First-principles data

HfReSi (P-62m), r2SCAN structure | HSE06 + Boltzmann transport with a constant mean free path (remark: the same calculation in r2SCAN missed its lab check; so anisotropic that a polycrystal's value can lie far from the mean) | apparent carrier concentration from the magnitude of the mean Hall coefficient at 295 K: 0.425 ×10²² cm⁻³ | Hall-effect mobility at 295 K per nm of carrier mean free path: 4.09 cm²/Vs
Ba2Mg3Si4 (C2/m), r2SCAN structure, axes b < a < c | LAK + Boltzmann transport with a constant mean free path (remark: the same calculation in r2SCAN missed its lab check) | apparent carrier concentration from the magnitude of the mean Hall coefficient at 295 K: 0.659 ×10²² cm⁻³ | Hall-effect mobility at 295 K per nm of carrier mean free path: 0.864 cm²/Vs
Sr2Cu6P5 (I4/mmm), r2SCAN structure | r2SCAN + Boltzmann transport with a constant mean free path (remark: this method missed its lab check) | apparent carrier concentration from the magnitude of the mean Hall coefficient at 295 K: 0.528 ×10²² cm⁻³ | Hall-effect mobility at 295 K per nm of carrier mean free path: 3.87 cm²/Vs
orthorhombic CoLuGe₂ (Cmcm, #63), r²SCAN meta-GGA geometry, axes labelled b, c, a from longest to shortest | r2SCAN + Boltzmann transport with a constant mean free path (remark: this method missed its lab check; so anisotropic that a polycrystal's value can lie far from the mean) | apparent carrier concentration from the magnitude of the mean Hall coefficient at 295 K: 3.63 ×10²² cm⁻³ | Hall-effect mobility at 295 K per nm of carrier mean free path: 1.31 cm²/Vs
orthorhombic NiSi₂P₃ (Imm2, #44), r²SCAN meta-GGA geometry, axes labelled b, c, a from longest to shortest | r2SCAN + Boltzmann transport with a constant mean free path (remark: this method missed its lab check; so anisotropic that a polycrystal's value can lie far from the mean) | apparent carrier concentration from the magnitude of the mean Hall coefficient at 295 K: 0.320 ×10²² cm⁻³ | Hall-effect mobility at 295 K per nm of carrier mean free path: 5.57 cm²/Vs
tetragonal Pd₂LaSb₂ (P4/nmm, #129), r2SCAN-relaxed structure | r2SCAN + SOC + Boltzmann transport with a constant mean free path (remark: the same calculation in r2SCAN missed its lab check) | apparent carrier concentration from the magnitude of the mean Hall coefficient at 295 K: 2.48 ×10²² cm⁻³ | Hall-effect mobility at 295 K per nm of carrier mean free path: 1.15 cm²/Vs
MgZn2-type Os₂Sc, r2SCAN-relaxed structure | PBEsol + Boltzmann transport with a constant mean free path (remark: the same calculation in r2SCAN missed its lab check; so anisotropic that a polycrystal's value can lie far from the mean) | apparent carrier concentration from the magnitude of the mean Hall coefficient at 295 K: 4.87 ×10²² cm⁻³ | Hall-effect mobility at 295 K per nm of carrier mean free path: 1.22 cm²/Vs
PbPt2O4 (P-1), r2SCAN structure, axes a < b < c | r2SCAN + Boltzmann transport with a constant mean free path (remark: this method missed its lab check; the bands' parts of the mean Hall coefficient nearly cancel, so unequal scattering could change even its sign; so anisotropic that a polycrystal's value can lie far from the mean) | apparent carrier concentration from the magnitude of the mean Hall coefficient at 295 K: 2.62 ×10²² cm⁻³ | Hall-effect mobility at 295 K per nm of carrier mean free path: 0.836 cm²/Vs
L12 Pt₃Y, r2SCAN-relaxed structure | HSE06 + Boltzmann transport with a constant mean free path (remark: the same calculation in r2SCAN missed its lab check) | apparent carrier concentration from the magnitude of the mean Hall coefficient at 295 K: 2.31 ×10²² cm⁻³ | Hall-effect mobility at 295 K per nm of carrier mean free path: 2.32 cm²/Vs
orthorhombic GaNi₂Lu₆ (Immm, #71), r²SCAN geometry, a < b < c setting | LAK + Boltzmann transport with a constant mean free path (remark: the same calculation in r2SCAN missed its lab check) | apparent carrier concentration from the magnitude of the mean Hall coefficient at 295 K: 1.70 ×10²² cm⁻³ | Hall-effect mobility at 295 K per nm of carrier mean free path: 1.10 cm²/Vs
Pt3Ga7 (Im-3m), r2SCAN structure | PBEsol + Boltzmann transport with a constant mean free path (remark: the same calculation in r2SCAN missed its lab check; the mean Hall coefficient's sign depends on the scattering that is assumed) | apparent carrier concentration from the magnitude of the mean Hall coefficient at 295 K: 2.34 ×10²² cm⁻³ | Hall-effect mobility at 295 K per nm of carrier mean free path: 1.55 cm²/Vs
hexagonal Sn₃Zr₅Si (P6₃/mcm, #193), r2SCAN-relaxed structure | LAK + Boltzmann transport with a constant mean free path (remark: the same calculation in r2SCAN missed its lab check; so anisotropic that a polycrystal's value can lie far from the mean) | apparent carrier concentration from the magnitude of the mean Hall coefficient at 295 K: 4.21 ×10²² cm⁻³ | Hall-effect mobility at 295 K per nm of carrier mean free path: 0.631 cm²/Vs